First-principles data

With r²SCAN+rVV10, we obtain for tetragonal ZnCsP in P4/nmm a CBM effective mass of 0.27 mₑ. With r²SCAN, we obtain for LiIrSe2 in P-3m1 a total magnetic moment per atom of 0.00 μ_B/atom. Calculations on KHgI in P4/nmm with r²SCAN yield an electronic part of the relative permittivity at the r²SCAN level of 2.59. With r²SCAN+rVV10, we obtain for monoclinic CdNO3Br in Pc a density of 4.22 g/cm^3, an E_compound − E_competing phases of 42 meV/atom and an energy of cohesion of 3.39 eV/atom. Calculations on cubic Ga2CoLi in Fm-3m with PBEsol with the coupling to phonons yield a γ of 6.64 mJ/(mol K²). With PBEsol with the coupling to phonons, we obtain for SrPtSb-type PtBaAs a γ of 8.52 mJ/(mol K²). With r²SCAN with independent particles and HSE06's gap, at long wavelengths, we obtain for pseudobrookite magnesium dititanate a zero-frequency birefringence at the independent-particle level of 0.094 and a static refractive index in the independent-particle approximation of 2.09. In the lab, it shows a refractive index of 2.23 (at 589 nm, greatest principal value). With r²SCAN, for the best-conducting or the mean polarisation, we obtain for Sr3CaTl2N2 in Amm2 a lowest plasmon energy for the electric field along the most conductive direction or averaged over directions of 9.50 eV. Calculations on In2AlF9 in P321 with HSE06 yield a computed E_g^dir of 7.12 eV. Calculations on tetragonal HgZrSc in I4mm with PBE yield a volume of 22.5 Å³/atom. Calculations on orthorhombic OsSbAs in Pmn21 with r²SCAN yield a lowest optical phonon frequency ω_opt(Γ) of 105 cm^-1 and a maximum phonon frequency ω_max at the Gamma point (no NAC) of 284 cm^-1. Calculations on cubic PtBiS in P213 with PBEsol with the coupling to phonons yield a γ of 5.65 mJ/(mol K²). With r²SCAN, we obtain for tetragonal Ti2Na2Sb2O in I4/mmm a largest local moment of 0.57 μ_B, a saturation magnetization of 0.00 T, a Fermi-level spin polarization magnitude of 0.0 % and an E(lowest non-FM order) − E(FM) of -28 meV per magnetic atom. With r²SCAN, we obtain for hexagonal Ac2NaCsO4 in P-6m2 a formation energy per atom of -2.70 eV/atom. Calculations on LiBiMgO4 in Imma with HSE06 yield a computed VBM–CBM gap of 2.64 eV. With r²SCAN, averaged at 300 K, we obtain for Y2Se3Br in Immm a ⟨m_h*⟩ of 0.50 mₑ.